Calculated properties

r2SCAN predicts that Rb2PoBr6 [I4/m] (remark: without LO-TO splitting) has a top optical phonon of 174 cm⁻¹.

vdW-DF-C09 gives AsSeCl [P3m1] (remark: without LO-TO splitting) a top optical phonon of 281 cm⁻¹.